Simulation summary

Calculations on initially unpassivated RuAl(110) with chlorine adsorbed to an areal density of 16.0 atoms/nm² (surface area of 1.00 nm² per cell) with r2SCAN+rVV10 (remark: a rebuilt layer, which a real surface needn't reach; r2SCAN+rVV10's magnetism here may be an artefact) yield a mean Bader charge before the modification (surface Al bonded to 1 Cl of the added atoms) of 1.72 e, a mean Bader charge after the modification (surface Al bonded to 1 Cl of the added atoms) of 2.15 e, a mean length of the intact back bonds to Ru before the modification (surface Al bonded to 1 Cl of the added atoms) of 2.574 Å and a mean length of the intact back bonds to Ru after the modification (surface Al bonded to 1 Cl of the added atoms) of 2.612 Å.
With r2SCAN+rVV10, we obtain for the reaction Mg(C5H5)2(g) + H* → MgC5H5* + C5H6(g) (exchange with a surface group; the molecule's C atom bonds to the surface group's H atom, and the rest of the molecule stays on the surface) at a surface N atom on Al0.25Ga0.75N(000-1) with adsorbed H (75% H coverage of the top-layer atoms, lateral cell area 1.04 nm²) (remark: not checked against measurements; one random arrangement of the alloy) an adsorption energy before reaction (negative if bound) of -0.80 eV, a reaction energy (from the separated reactants to the separated products) of 0.01 eV and a reaction energy (from the separated reactants to the adsorbed products, before desorption) of 0.36 eV.
With transition-state theory on r2SCAN+rVV10, we obtain for the reaction Si-H + H2 → Si-H + H2 of one molecule with one Si-H bond in amorphous hydrogenated silicon with 10 at.% hydrogen content (simulated as H12Si108) (at one representative 1.5 Å bond, attacked Si with bond lengths Si–H 1.50 Å and Si–Si 2.33, 2.35 and 2.48 Å, leaving H bonded to 1 Si) (remark: not checked against measurements; a learned potential made the glass; other bonds change too; no tunnelling or back reaction) a log10 of the prefactor in s⁻¹ (including the zero-point term, 25 °C) of 13.1, a log10 of the rate constant in s⁻¹ (once the molecule is beside the bond, 400 °C) of -4.5, a log10 of the prefactor in s⁻¹ (including the zero-point term, 400 °C) of 12.4, a log10 of the rate constant in s⁻¹ (once the molecule is beside the bond, 900 °C) of 2.4 and a log10 of the prefactor in s⁻¹ (including the zero-point term, 900 °C) of 12.0.
Calculations on the band of the bend of CH bonded to two C and Hf (mixed with the C-C stretch of CH bonded to two C; the 3rd highest in wavenumber of 8 such; one mode per cell) at the reacting site after the step O-H* + Hf(MeCp)2Me(OMe) → O-Hf(MeCp)2(OMe)* + CH4 on hydroxylated α-Al2O3(0001) surface with 15.3 bridging OH groups per nm² (in-plane cell area of 1.4 nm²) with rev-vdW-DF2 (remark: such values missed their lab check in r2SCAN+rVV10; the product may have lower forms) yield a harmonic wavenumber of 1192 cm-1.